First-principles data

reduced-density amorphous InGaZnO4 (ρ = 5.24 g cm⁻³), O atom (bonded to 2 Ga and 2 Zn at 1.88 to 2.08 Å), defect-free, quenched sample 8 by HSE06 on r2SCAN geometries (remark: such values missed their lab check; a learned potential made the glass) → ¹⁷O C_Q -3.04 MHz
amorphous In-Ga-Zn oxide (In:Ga:Zn = 3:2:1), O atom (bonded to 2 In and 1 Zn; 2.72 Å from the defect) at an O vacancy (charge +2; the missing O was bonded to 3 In and 1 Ga; nearest metals Ga at 2.1 Å, In at 2.3 Å, In at 2.4 Å, In at 2.8 Å and Zn at 2.9 Å) by r²SCAN (remark: such values missed their lab check; a learned potential made the glass; includes a lasting rearrangement of the glass) → ¹⁷O C_Q 5.55 MHz, quadrupolar asymmetry parameter ηQ 0.30
amorphous ternary oxide containing indium and gallium in a mole ratio of 1 to 2, O atom (bonded to 2 In and 2 Ga; 2.70 Å from the defect) at interstitial H (charge +1; as a hydroxyl; nearest metals Ga at 2.4 Å, In at 2.5 Å, Ga at 2.6 Å, In at 2.7 Å and Ga at 2.8 Å) by LAK on r2SCAN geometries (remark: such values missed their lab check; a learned potential made the glass) → ¹⁷O C_Q -2.58 MHz
non-crystalline In2O3, O atom (bonded to 3 In; 3.67 Å from the defect) at an O vacancy holding one H (charge +1; as H on metal; the missing O was bonded to 4 In; nearest metals In at 2.2 Å, In at 2.2 Å, In at 2.4 Å, In at 2.6 Å and In at 3.6 Å) by HSE06 on r2SCAN geometries (remark: such values missed their lab check; a learned potential made the glass; includes a lasting rearrangement of the glass) → ¹⁷O C_Q 5.23 MHz